Calculated properties

crystal & space group & case & method & remark & result \\
\hline
monoclinic HfO2 & P21/c & Zr on Hf's site next to interstitial N, charge +2, spin 1/2, about C1 symmetry, nucleus: O with 3 Hf at 2.08 to 2.26 Å and 1 Zr at 2.20 Å, 2.42 Å from the atom with the most spin & PBEsol on HSE06 geometries & - & ¹⁷O A$_{iso}$ -12.6 MHz; electron–nuclear dipolar coupling constant T for ¹⁷O (A∥ = A$_{iso}$ + 2T) -4.01 MHz; ¹⁷O nuclear quadrupole coupling e²Qq/h -1.06 MHz; integrated spin magnetization in the atom's Voronoi volume 0.024 electrons \\
Si4O5N2 on Si(001) & - & Si atom (bonded to 4 O at 1.62 to 1.63 Å; 1.8 Å from the defect's centre; 4.2 Å into the amorphous Si4O5N2 from the interface) at an N vacancy (charge 0; spin moment 1 μB; 3.0 Å into the amorphous Si4O5N2 from the interface) in a stack & HSE06 ΔSCF & atoms' shifts narrowly missed their lab check; one small model of the interface; the mean of any spin-split line; atoms move off their sites; the frozen core made Si's shifts 12% too large in test molecules & Si 2p core-level shift relative to the same atom in the defect-free structure 0.16 eV \\
N vacancy near the interface of Si$_3$N$_4$ on the polar faces of Al$_{0.25}$Ga$_{0.75}$N & - & Al$_{0.25}$Ga$_{0.75}$N(0001) metal face/a-Si$_3$N$_4$ interface 1, 5.0 Å into the Si$_3$N$_4$, at a site bonded to 3 Si & DFT-HSE06 & one site in one model; a metastable level; the glass itself may hold the carrier; includes a wider rearrangement of the stack; the carrier is trapped on other atoms nearby; this method missed its lab check & vertical CTL from q = +2 to q = +1 with respect to the Al$_{0.25}$Ga$_{0.75}$N VBM 1.66 eV; relaxation energy after the vertical transition from charge +2 to +1 0.88 eV; mass-weighted atomic displacement on charge capture or emission, ΔQ (+2/+1) 1.6 amu^½ Å \\
gaseous InHBr2 & - & name: dibromohydridoindium & G0W0@ωB97X-D3(BJ)//ωB97X-D3(BJ) & - & E$_B$ of occupied level 1 (numbered from the HOMO, degenerate levels grouped) 10.7 eV \\